{"formula": "HfSnSiGeO8", "sg": "I-4m2, No. 119", "case": "neutral point defect v_{O} (3-fold site), supercell size: 24 atoms, reference: pure elements", "xc": "r2SCAN meta-GGA", "formation energy [eV]": 3.82}
{"formula": "defect chalcopyrite cadmium indium telluride", "case": "neutral point defect In_{Cd}, supercell size: 35 atoms, reference: pure elements", "xc": "PET-OMat-S+D3(BJ) (machine-learned potential)", "formation energy [eV]": 0.19}
{"formula": "ZrTaCN", "sg": "R3m, No. 160", "case": "neutral point defect H_{i}, supercell size: 28 atoms, reference: pure elements", "xc": "PET-MAD-S 1.6 (machine-learned potential)", "formation energy [eV]": 1.32}
{"formula": "SnGe2SiO8", "sg": "Cmm2, No. 35", "case": "neutral point defect v_{O} (next to 2 Ge and 1 Si), supercell size: 24 atoms, reference: pure elements", "xc": "DFT (PBE)", "formation energy [eV]": 4.13}
{"formula": "Ga5AlSb6", "sg": "P2, No. 3", "case": "neutral point defect v_{Ga} (site 3 of 3), supercell size: 24 atoms, reference: pure elements", "xc": "r2SCAN meta-GGA", "formation energy [eV]": 2.47}
{"formula": "Nb3Cl8 (triniobium octachloride)", "sg": "P-3m1, No. 164", "case": "neutral point defect Cu_{i}, 44-atom supercell, Cl-rich conditions", "xc": "MACE-MPA-0 (machine-learned potential)", "remark": "doubtful: it includes the strain energy of another functional's geometry", "formation energy [eV]": 1.76}
{"formula": "hcp Ru", "sg": "P63/mmc", "case": "neutral Ru vacancy, 36-atom cell, from the pure elements", "xc": "r2SCAN meta-GGA", "remark": "doubtful: it includes the strain energy of another functional's geometry", "formation energy [eV]": 2.97}
{"formula": "InGa2AlO6", "sg": "Cm, No. 8", "case": "neutral point defect v_{O} (next to 2 Al, 1 Ga and 1 In), supercell size: 30 atoms, reference: pure elements", "xc": "DFT (PBE)", "remark": "doubtful: it includes the strain energy of another functional's geometry", "formation energy [eV]": 3.84}
{"formula": "Zn2Sn3O8", "sg": "P63mc", "case": "neutral Zn vacancy (4-fold site), 26-atom cell, from the pure elements", "xc": "DFT (PBEsol)", "formation energy [eV]": 5.64}
{"formula": "WMoN2", "sg": "Pmm2", "case": "neutral N vacancy (next to 2 Mo and 4 W), 32-atom cell, from the pure elements", "xc": "DFT (PBE)", "remark": "doubtful: it includes the strain energy of another functional's geometry", "formation energy [eV]": -0.04}
{"formula": "Hf2Mn", "sg": "Fd-3m, No. 227", "case": "neutral point defect v_{Hf} (14-fold site), 24-atom supercell, Hf-rich conditions", "xc": "r2SCAN meta-GGA", "remark": "doubtful: it includes the strain energy of another functional's geometry", "formation energy [eV]": 1.64}
{"formula": "Hf2IrAgSn2", "sg": "R3m, No. 160", "case": "neutral point defect Hf_{i}, supercell size: 24 atoms, reference: pure elements", "xc": "BLYP", "remark": "doubtful: it includes the strain energy of another functional's geometry", "formation energy [eV]": 3.84}